PBEsol predicts that CsNa4Cl5 in Immm has a minimum optical phonon frequency ω_min at the Γ point (imaginary modes negative) of -53.76 1/cm, a one-third of the trace of the high-frequency dielectric tensor of 2.564 and a directionally averaged long-wavelength refractive index of 1.601.
r2SCAN+SOC predicts that In3AlNAs3 in P3m1 ((0001) plane strained biaxially by -1.2%) has an elastic strain energy of 3.069 meV atom⁻¹ and a direction-averaged in-plane stress σ_ip (positive for tension) of -1.744 GPa.
r2SCAN0 predicts that CuAu-ordered CuInS2 (under uniaxial strain of -0.5% in the [110] direction) has a theoretical electronic band gap of 2.13 eV. Measurements on unstrained CuInS2 (chalcopyrite) find a band gap of 1.5 eV (direct, rounded value).
r²SCAN gives MgGa2SnN4 in Pmm2 (under uniaxial strain of -2.4% in the [010] direction) an elastic strain energy of 5.400 meV atom⁻¹ and a tension-positive uniaxial stress of -5.480 GPa.